Formula; Symmetry; Functional; High-frequency relative permittivity; Index of refraction; Birefringence; Optical reflectivity at photon energies below E_g; High-frequency polarizability α_∞ [Å³ per formula unit]
PtZnCuO4; Imma, no. 74; DFT-HSE06; 5.06; 2.25; 0.284; 0.148; 10.7